First-principles data

We ran PBEsol (partly with r2SCAN force constants) + T-matrix and Boltzmann transport on Cr at an interstitial site in cubic diamond (C) (uncharged defects at 1E20/cm3, 300 K, relaxation-time approx.) (remark: the same calculation in r2SCAN missed its lab check; from a small supercell, whose images affect the defect strongly; rough, as a distortion around the defect is nearly unstable) and found that its upper cutoff frequency for 50% of the cumulative phonon thermal conductivity is 12 THz and its mean free path below which phonons carry 50% of the heat is 57 nm.
We ran HSE06 (partly with r2SCAN force constants) + T-matrix and Boltzmann transport on In-site Al in bixbyite In2O3 (In site with S6 symmetry, charge state +2, free-carrier scattering neglected, defect concentration 1 × 10²⁰ cm⁻³, at 300 K, within the RTA) (remark: the same calculation in r2SCAN missed its lab check on dopants that give free carriers; the defect's scattering is probably a little low; rough, as an atom is too loosely held to be harmonic) and found that its upper cutoff frequency for 50% of the cumulative phonon thermal conductivity is 1.7 THz and its mean free path below which phonons carry 50% of the heat is 56 nm.
We ran PBEsol (partly with r2SCAN force constants) + T-matrix and Boltzmann transport on In-site Ge in Ga1 In1 O4 Zn1 (R3m) (single-mode RTA at T = 300 K, ordered approximant, net defect charge +1 e, 1×10²⁶ defects/m³, e-ph scattering omitted) (remark: the same calculation in r2SCAN missed its lab check on dopants that give free carriers; the defect's scattering is probably a little low; the real, disordered material conducts heat much less well) and found that its upper cutoff frequency for 50% of the cumulative phonon thermal conductivity is 1.6 THz and its mean free path below which phonons carry 50% of the heat is 220 nm.
We ran HSE06 (partly with r2SCAN force constants) + T-matrix and Boltzmann transport on P at an interstitial site in β-SiC (BTE-RTA, T = 300 K, q = +5, n_def = 1e20 cm⁻³, carrier-phonon scattering not included) (remark: the same calculation in r2SCAN missed its lab check on dopants that give free carriers; the defect's scattering is probably a little low; may not be converged in the phonon mesh) and found that its upper cutoff frequency for 50% of the cumulative phonon thermal conductivity is 3.0 THz and its mean free path below which phonons carry 50% of the heat is 1200 nm.
When O-site N in beta-Ga2O3 (N off-center from the threefold O site adjoining two tetrahedrally coordinated Ga, charge state +1, 1×10²⁰ defects cm⁻³, 300 K, BTE-RTA excluding scattering by free carriers) is calculated with r2SCAN + T-matrix and Boltzmann transport (remark: this method missed its lab check on dopants that give free carriers; the defect's scattering is probably a little low), the upper cutoff frequency for 50% of the cumulative phonon thermal conductivity is 2.1 THz and the mean free path below which phonons carry 50% of the heat is 90 nm.
We ran HSE06 (partly with r2SCAN force constants) + T-matrix and Boltzmann transport on B at an interstitial site in In1 P1 (BTE-RTA, T = 300 K, q = +1, n_def = 1e20 cm⁻³, carrier-phonon scattering not included) (remark: the same calculation in r2SCAN missed its lab check on dopants that give free carriers; the defect's scattering is probably a little low) and found that its upper cutoff frequency for 50% of the cumulative phonon thermal conductivity is 0.90 THz and its mean free path below which phonons carry 50% of the heat is 590 nm.
We ran PBEsol (partly with r2SCAN force constants) + T-matrix and Boltzmann transport on Bi at a substitutional site in Si (BTE-RTA, T = 300 K, q = +1, n_def = 1e20 cm⁻³, carrier-phonon scattering not included) (remark: the same calculation in r2SCAN missed its lab check on dopants that give free carriers; from a small supercell, whose images affect the defect strongly) and found that its upper cutoff frequency for 50% of the cumulative phonon thermal conductivity is 3.4 THz and its mean free path below which phonons carry 50% of the heat is 78 nm.
We ran HSE06 (partly with r2SCAN force constants) + T-matrix and Boltzmann transport on the Zn vacancy in O1 Zn1 (BTE-RTA, T = 300 K, q = -2, n_def = 1e20 cm⁻³, carrier-phonon scattering not included) (remark: the same calculation in r2SCAN missed its lab check on dopants that give free carriers; the defect's scattering is probably a little low; a lower structure may have been missed; this charge state may not be the stable one; rough, as an atom is too loosely held to be harmonic) and found that its upper cutoff frequency for 50% of the cumulative phonon thermal conductivity is 1.8 THz and its mean free path below which phonons carry 50% of the heat is 98 nm.